DFT results

Calculations on orthorhombic HgPb₃Se₂Te₂ (space group Amm2, orthorhombic) with GGA-PBEsol yield a V/N of 30.8 Å³/atom.
With optB86b-vdW, we obtain for monoclinic CdCl₂Mg (space group C2/m, monoclinic) a V/N of 25.9 Å³/atom.